Simulation summary

Compound & Symmetry & Case & Theory & Remark & Result & experimental value \\
\hline
Al3 B2 Sb5 & I$\bar{4}$m2 & - & r2SCAN+D3(BJ) & - & calculated min. direct gap 0.410 eV & - \\
C3 Ga2 Zr5 & R$\bar{3}$m & - & PBEsol & without LO-TO splitting & highest Γ-point phonon frequency 600 cm^-1 & - \\
Al3 Ti1 & Fm$\bar{3}$m & - & PBEsol+DMFT & - & largest persistent d-electron local moment in the paramagnet 0.507 μB; maximum equal-time d-shell moment 1.754 μB; quasiparticle mass renormalisation 1.301 & - \\
FePt3 & I4/mmm & -1.5% biaxial strain in the (001) plane & PBEsol & doubtful & magnetocrystalline anisotropy per atom (positive favours an easy axis over an easy plane) -0.080 meV/atom; MAE per unit volume (positive for easy-axis anisotropy) -0.903 MJ/m³ & FePt3 (chemically disordered, Fm-3m): magnetic anisotropy constant = 0.006 MJ/m³ (film, uniaxial Ku, disordered by ion irradiation) \\
Al1 Au1 Sc1 & P$\bar{6}$2m & on the lattice of ScAuIn & LDA & - & electronic density of states near the Fermi level (within about 0.2 eV) 0.364 states/eV per atom & - \\
wurtzite MnTe & - & +1% biaxial strain in the (10-10) plane & LDA & not the ground state & magnetization M 2.44 μ_B/atom & - \\
Fe2Se3 & R-3 & - & MACE-MPA-0 (machine-learned potential) & - & heat of formation -0.22 eV per atom & - \\
Al1 Nb1 O6 Pb2 & Amm2 & - & r2SCAN & - & heat of formation -2.40 eV per atom & - \\
Mg3 Te4 Y1 & Cmmm & +3% biaxial strain in the (001) plane & LDA & - & electronic density of states near the Fermi level (within about 0.2 eV) 0.363 states/eV per atom; energy difference ΔE with respect to the unstrained lattice 13.78 meV/atom; mean biaxial stress (tension positive) 2.740 GPa & - \\
Ge1 Ru2 & P6$_{3}$/mmc & on the lattice of Co2Ge & PBEsol & - & average nearest-neighbor distance 2.338 Å; average distance from the Ru site to its first coordination shell 2.530 Å & - \\
Al5 Co4 Pt1 & P4/m & - & PET-OMat-S (machine-learned potential) & without LO-TO splitting & highest Γ-point phonon frequency 389 cm^-1 & - \\
Al1 Co2 Cu1 & P4/mmm & on the lattice of Ru2CuAl & r2SCAN & - & magnetization M 0.68 μ_B/atom & - \\